Calculated properties

Crystal & Symmetry & System & Theory & Remark & Result & measured \\
\hline
BaAuCuGe$_{2}$ (barium gold copper germanide) & I$\bar{4}$m2, #119 & - & hybrid DFT (HSE06) & - & calculated E$_{g}$ 0.00 eV & - \\
Nb7MoC4 & P3m1 & - & PET-MAD-S 1.6 (machine-learned potential) & - & ΔH$_{f}$ -0.55 eV atom⁻¹ & - \\
K$_{3}$NaC$_{4}$N$_{4}$ & Pm, #6 & - & G0W0+BSE & - & binding energy E$_{bind}$ of the lowest momentum-direct exciton 4.152 eV; E$_{opt}$ (first bright exciton) 7.585 eV; index of refraction at 589 nm (excitons included) 1.314 & - \\
Ag$_{2}$HgSiSe$_{3}$Te & Cm, #8 & - & hybrid DFT (HSE06) & - & calculated E$_{g}$ 0.78 eV & - \\
intermetallic W$_{6}$PtGa & Pm$\bar{3}$, #200 & - & HISS+SOC & doubtful & DOS near E$_{F}$ (about ±0.2 eV) 0.275 states/eV per atom & - \\
BaGe2PdSi & I4mm & +3% biaxial strain in the (100) plane & DFT-LDA & - & atomic volume 20.7 A^3/atom & - \\
intermetallic CuPd$_{3}$Ni$_{4}$ & R$\bar{3}$m, #166 & - & DFT (PBEsol) & - & DOS near E$_{F}$ (about ±0.4 eV) 1.393 states/eV per atom; spin polarisation near the Fermi level -53.28 %; G$_{VRH}$ 85.39 GPa; VRH Young's modulus 225.0 GPa; elastic modulus C$_{11}$ 339.2 GPa; elastic modulus C$_{12}$ 148.8 GPa & - \\
intermetallic TiNbZn$_{2}$ & P4/mmm, #123 & +2% [100] uniaxial strain, lateral dimensions fixed & hybrid DFT (HSE06) & - & calculated E$_{g}$ 0.00 eV & - \\
Sn3ZnO4 & Amm2 & - & rVV10 & - & calculated lowest direct band-gap energy E$_{dir}$ 1.921 eV & - \\
AgGa$_{5}$S$_{4}$Se$_{4}$ & P$\bar{4}$2m, #111 & - & BLYP & doubtful: the gap is so narrow that the bands may be inverted & conduction-band effective mass 0.17 m_0 & - \\
intermetallic HfTiAu$_{2}$ & P4mm, #99 & 10 GPa & hybrid DFT (HSE06) & - & atomic volume 17.1 A^3/atom & - \\
MgCd4SeTe4 & Imm2 & - & DFT-LDA & - & conduction-band effective mass 0.06 m_0 & - \\
intermetallic Ti$_{2}$NbV$_{2}$Fe & C2/m, #12 & -4.5% (100) biaxial strain, out-of-plane dimension fixed & DFT (PBEsol) & doubtful: the average over energy may be far from the value at the Fermi level itself, and can even change the other way & DOS near E$_{F}$ (about ±0.2 eV) 0.779 states/eV per atom & - \\
B$_{2}$AsSb & R3m, #160 & (0001) plane strained biaxially by +2.4% & DFT (PBEsol) & - & E$_{strained}$ − E$_{unstrained}$ 15.99 meV atom⁻¹; average of the two in-plane principal stresses (tension taken as positive) 6.501 GPa & - \\
intermetallic Nb$_{2}$Ag & P4/nmm, #129 & - & DFT (PBEsol) & - & DOS near E$_{F}$ (about ±0.4 eV) 0.861 states/eV per atom; highest Gamma-point phonon wavenumber of the calculated cell 231.1 1/cm & - \\
bcc vanadium metal & - & - & DFT (PBEsol) & - & electrical resistivity at 300 K 24.2 uOhm cm & resistivity 19 μΩ cm (273 K) \\